Simulation summary

r2SCAN molecular dynamics predicts that the recoil ejection of I from the surface of Si(100)-(2×1), with one H on each dimer atom, then modified (H replaced by I: 0.8 per nm²) (kick along the outward normal to the I atom, which has 1 I-Si bond to the surface and is outermost, 1.18 nm² cell at 0 K) (remark: this method missed its lab check on differences between elements' cohesive energies; from the kinematics of one elastic head-on hit from behind, so not a sputtering threshold) has a minimum He ion energy to give the threshold recoil of 34.9 eV, a minimum Ne ion energy to give the threshold recoil of 8.74 eV, a minimum Ar ion energy to give the threshold recoil of 5.68 eV, a minimum Kr ion energy to give the threshold recoil of 4.32 eV, a minimum Xe ion energy to give the threshold recoil of 4.14 eV and a minimum electron energy to give the threshold recoil of 200 keV.

r2SCAN molecular dynamics predicts that the recoil ejection of As from the surface of bare InAs(110) surface (As recoil perpendicular to and away from the surface, outermost site, 3 As–In surface bonds, cell area 1.57 nm², 0 K) (remark: not checked against measurements; from the kinematics of one elastic head-on hit from behind, so not a sputtering threshold) has a minimum He ion energy to give the threshold recoil of 33.8 eV, a minimum Ne ion energy to give the threshold recoil of 9.73 eV, a minimum Ar ion energy to give the threshold recoil of 7.17 eV, a minimum Kr ion energy to give the threshold recoil of 6.53 eV, a minimum Xe ion energy to give the threshold recoil of 7.03 eV and a minimum electron energy to give the threshold recoil of 188 keV.

r2SCAN molecular dynamics predicts that the recoil ejection of N from the surface of N/Mo(110) at a coverage of 7.2 atoms/nm² (N recoil perpendicular to and away from the surface, outermost site, 3 N–Mo surface bonds, cell area 0.84 nm², 0 K) (remark: this method missed its lab check on differences between elements' cohesive energies; from the kinematics of one elastic head-on hit from behind, so not a sputtering threshold) has a minimum He ion energy to give the threshold recoil of 9.56 eV, a minimum Ne ion energy to give the threshold recoil of 6.83 eV, a minimum Ar ion energy to give the threshold recoil of 8.59 eV, a minimum Kr ion energy to give the threshold recoil of 13.5 eV, a minimum Xe ion energy to give the threshold recoil of 19.0 eV and a minimum electron energy to give the threshold recoil of 40.6 keV.

r2SCAN molecular dynamics gives the recoil ejection of F from the surface of initially bare Al(111), then modified (added F: 29.0 per nm²) (kick along the outward normal to the F atom, which has 2 F-Al bonds to the surface and is outermost, 0.83 nm² cell at 0 K) (remark: this method missed its lab check on differences between elements' cohesive energies; the fragment may still share charge with the slab where its flight was stopped; from the kinematics of one elastic head-on hit from behind, so not a sputtering threshold) a minimum He ion energy to give the threshold recoil of 17.9 eV, a minimum Ne ion energy to give the threshold recoil of 10.3 eV, a minimum Ar ion energy to give the threshold recoil of 11.8 eV, a minimum Kr ion energy to give the threshold recoil of 17.1 eV, a minimum Xe ion energy to give the threshold recoil of 23.4 eV and a minimum electron energy to give the threshold recoil of 82.7 keV.